| crystal | system | method | result |
|---|---|---|---|
| [Ga(HP2O7)(OH)(H2O)3]⁻ anion in water | octahedral, singlet, ligand bound by 2 phosphoryl O, protonated at phosphoryl O; ligand, in any protonation state: pyrophosphate | ωB97M-V/SMD//B3LYP-D4 with no outer waters | highest occupied molecular orbital (HOMO) energy -10.064 eV; energy of the lowest unoccupied molecular orbital (which may be diffuse) 0.481 eV; continuum-model energy of solvation -541.1 kJ mol⁻¹; μ (center-of-mass origin) 31.61 D |
| aqueous [OsO4] | tetrahedral, singlet | ωB97M-V/SMD//B3LYP-D4 with no outer waters | highest occupied molecular orbital (HOMO) energy -12.229 eV; energy of the lowest unoccupied molecular orbital (which may be diffuse) -1.746 eV; continuum-model energy of solvation -42.8 kJ mol⁻¹; electric dipole moment (μ) 0.00 D |
| PbCl(H2O)3⁺ (aq) | distorted seesaw, singlet | ωB97M-V/SMD//B3LYP-D4 with no outer waters | highest occupied molecular orbital (HOMO) energy -10.100 eV; energy of the lowest unoccupied molecular orbital (which may be diffuse) 0.521 eV; continuum-model energy of solvation -381.3 kJ mol⁻¹; μ (center-of-mass origin) 12.96 D |
| Ni(C2O4)2(H2O)2²⁻ ion in water solution | octahedral, triplet, ligand bound by 4 carboxyl O; ligand, in any protonation state: oxalate | ωB97M-V/SMD//B3LYP-D4 with no outer waters | highest occupied molecular orbital (HOMO) energy -9.165 eV; energy of the lowest unoccupied molecular orbital (which may be diffuse) 0.785 eV; continuum-model energy of solvation -903.8 kJ mol⁻¹; μ (center-of-mass origin) 20.96 D |
| aqueous-phase [Co(N2H4)(H2O)5]2+ | octahedral, quartet, ligand bound by 1 amine N; ligand, in any protonation state: hydrazine | ωB97M-V/SMD//B3LYP-D4 with no outer waters | highest occupied molecular orbital (HOMO) energy -9.931 eV; energy of the lowest unoccupied molecular orbital (which may be diffuse) 0.427 eV; continuum-model energy of solvation -877.5 kJ mol⁻¹; μ (center-of-mass origin) 3.43 D |
| MoO3(C2H3O2)2(H2O)²⁻ ion in water solution | distorted octahedral, singlet, ligand bound by 2 carboxyl O; ligand, in any protonation state: acetate | ωB97M-V/SMD//B3LYP-D4 with no outer waters | highest occupied molecular orbital (HOMO) energy -9.834 eV; energy of the lowest unoccupied molecular orbital (which may be diffuse) 0.893 eV; continuum-model energy of solvation -827.2 kJ mol⁻¹; μ (center-of-mass origin) 9.90 D |
| aqueous-phase [Ce(C6H5O2)(H2O)7]2+ | capped square antiprismatic, doublet, ligand bound by 1 phenolic O and 1 phenolic OH, protonated at coordinated phenolic O; ligand, in any protonation state: catecholate | ωB97M-V/SMD//B3LYP-D4 with no outer waters | highest occupied molecular orbital (HOMO) energy -7.878 eV; energy of the lowest unoccupied molecular orbital (which may be diffuse) 0.258 eV; continuum-model energy of solvation -930.2 kJ mol⁻¹; μ (center-of-mass origin) 18.09 D |
| [Ni(H2O)6]3+ (solvent: water) | octahedral, S = 1/2 | ωB97M-V/SMD//B3LYP-D4 with no outer waters | highest occupied molecular orbital (HOMO) energy -12.352 eV; energy of the lowest unoccupied molecular orbital (which may be diffuse) -4.164 eV; continuum-model energy of solvation -2041.7 kJ mol⁻¹; μ (center-of-mass origin) 0.01 D |
| aqueous-phase [Ce(C5H7O2)(H2O)7]2+ | tricapped trigonal prismatic, doublet, ligand bound by 2 carbonyl O; ligand, in any protonation state: acetylacetonate | ωB97M-V/SMD//B3LYP-D4 with no outer waters | highest occupied molecular orbital (HOMO) energy -8.784 eV; energy of the lowest unoccupied molecular orbital (which may be diffuse) 0.272 eV; continuum-model energy of solvation -821.4 kJ mol⁻¹; μ (center-of-mass origin) 8.72 D |
| C3H3N2(1−) (solvent: water) | singlet; ligand, in any protonation state: pyrazole | ωB97M-V/SMD//B3LYP-D4 with no outer waters | highest occupied molecular orbital (HOMO) energy -8.296 eV; energy of the lowest unoccupied molecular orbital (which may be diffuse) 1.529 eV; continuum-model energy of solvation -266.8 kJ mol⁻¹; μ (center-of-mass origin) 5.04 D |
| MoO4²⁻ ion in water solution | tetrahedrally coordinated, S = 0 state | ωB97M-V/SMD//B3LYP-D4 with no outer waters | highest occupied molecular orbital (HOMO) energy -9.638 eV; energy of the lowest unoccupied molecular orbital (which may be diffuse) 1.028 eV; continuum-model energy of solvation -935.3 kJ mol⁻¹; μ (center-of-mass origin) 0.01 D |
| aqueous C10H12N2O8⁴⁻ | singlet; ligand, in any protonation state: ethylenediaminetetraacetate | ωB97M-V/SMD//B3LYP-D4 with no outer waters | highest occupied molecular orbital (HOMO) energy -7.867 eV; energy of the lowest unoccupied molecular orbital (which may be diffuse) 1.064 eV; continuum-model energy of solvation -2376.1 kJ mol⁻¹; μ (center-of-mass origin) 9.21 D |
| Fe(C2O4)(H2O)4⁺ (aq) | octahedral, sextet, ligand bound by 2 carboxyl O; ligand, in any protonation state: oxalate | ωB97M-V/SMD//B3LYP-D4 with no outer waters | highest occupied molecular orbital (HOMO) energy -10.288 eV; energy of the lowest unoccupied molecular orbital (which may be diffuse) -1.857 eV; continuum-model energy of solvation -542.9 kJ mol⁻¹; μ (center-of-mass origin) 29.30 D |
| [SnF(OH)3(H2O)2] (solvent: water) | singlet with an octahedral ligand arrangement | ωB97M-V/SMD//B3LYP-D4 with no outer waters | highest occupied molecular orbital (HOMO) energy -10.972 eV; energy of the lowest unoccupied molecular orbital (which may be diffuse) 0.178 eV; continuum-model energy of solvation -180.2 kJ mol⁻¹; electric dipole moment (μ) 13.43 D |